formula; symmetry; system; functional; remark; result
Ag(10-11) slab; R-3m, rhombohedral; slab thickness = 7.4 Å; r²SCAN; -; D(E) averaged from about 0.2 eV below to about 0.2 eV above EF 0.271 states/eV per atom
Au3In2Bi; C2/m; (010) surface, 10.8 Å film; GGA-PBE; -; D(E) averaged from about 0.2 eV below to about 0.2 eV above EF 0.368 states/eV per atom
β-MoGe2; I4/mmm; (101) surface, 6.2 Å film; r²SCAN; -; D(E) averaged from about 0.2 eV below to about 0.2 eV above EF 0.731 states/eV per atom
PdTa2S3Se3; Cm; sheet, 1 layer; DFT-LDA; -; D(E) averaged from about 0.2 eV below to about 0.2 eV above EF 0.153 states/eV per atom
Co3Fe intermetallic; Pm-3m, cubic; (111) surface, slab thickness = 4.0 Å; DFT-LDA; -; "D(E) averaged from about 0.2 eV below to about 0.2 eV above EF 1.028 states/eV per atom; spin polarization ratio near the Fermi energy -48.02 %; highest spin magnetic moment among all atomic sites 2.515 μ_B"
InBi intermetallic; F-43m, cubic; (110) surface, slab thickness = 7.1 Å; GGA-PBEsol; doubtful; D(E) averaged from about 0.2 eV below to about 0.2 eV above EF 0.129 states/eV per atom
titanium niobium nitride (Ti3Nb2N5); Immm, orthorhombic; (001) surface, slab thickness = 7.6 Å; r2SCAN+rVV10; -; D(E) averaged from about 0.2 eV below to about 0.2 eV above EF 0.471 states/eV per atom
TaAsBr; R3m; sheet, 1 layer; r²SCAN; -; D(E) averaged from about 0.2 eV below to about 0.2 eV above EF 1.012 states/eV per atom
GeSi5C2; R3m; (11-20) surface, 4.9 Å film; PBE+D3(BJ); -; D(E) averaged from about 0.2 eV below to about 0.2 eV above EF 0.271 states/eV per atom
Sb; -; (10-11) thin film, roughly 11 Å in thickness, outermost Sb sites occupied by As; GGA-PBE; doubtful: a label or description may not fit the structure that was computed; D(E) averaged from about 0.2 eV below to about 0.2 eV above EF 0.319 states/eV per atom
Ni2SSe; P-6m2, hexagonal; -; BLYP; -; "D(E) averaged from about 0.2 eV below to about 0.2 eV above EF 0.656 states/eV per atom; average electron speed at the Fermi level 3.593 10⁵ m/s"
silver oxide (Ag3O4); P21/c, monoclinic; (010) surface, slab thickness = 13.8 Å; DFT-LDA; -; D(E) averaged from about 0.2 eV below to about 0.2 eV above EF 0.586 states/eV per atom
TaNb3N4; Imm2; (100) surface, 4.4 Å film; DFT-LDA; -; D(E) averaged from about 0.2 eV below to about 0.2 eV above EF 0.799 states/eV per atom
K2NiF4-type Ba2O4Ru(001) slab; -; slab thickness = 6.8 Å; GGA-PBE; -; "D(E) averaged from about 0.2 eV below to about 0.2 eV above EF 0.494 states/eV per atom; spin polarization ratio near the Fermi energy -47.75 %; highest spin magnetic moment among all atomic sites 1.017 μ_B"
niobium tungsten oxide (NbWO4); Cmmm, orthorhombic; (100) surface, slab thickness = 14.0 Å; GGA-PBEsol; -; D(E) averaged from about 0.2 eV below to about 0.2 eV above EF 0.514 states/eV per atom
Mn2PdNi; -; (110) film, about 8 Å thick (on the ordered crystal's own axes); GGA-PBEsol; -; "D(E) averaged from about 0.2 eV below to about 0.2 eV above EF 0.569 states/eV per atom; spin polarization ratio near the Fermi energy -20.70 %; highest spin magnetic moment among all atomic sites 3.757 μ_B"